1. monoclinic ZrO2, Sr_Zr–Cl_O pair, q = +3, 3-fold coordinated O site, host O–Zr bond lengths 2.05–2.16 Å: r²SCAN (remark: such values missed their lab check, which had only other elements) Zr 3d XPS binding energy shift from the pristine host (initial-state approximation, one atom 2.7 Å away from the defect center) 0.60 eV, Zr 3d XPS binding energy shift from the pristine host (initial-state approximation, one atom 3.4 Å away from the defect center) 0.63 eV, Zr 3d XPS binding energy shift from the pristine host (initial-state approximation, one atom 3.5 Å away from the defect center) 0.56 eV, Zr 3d XPS binding energy shift from the pristine host (initial-state approximation, one atom 3.8 Å away from the defect center) 0.62 eV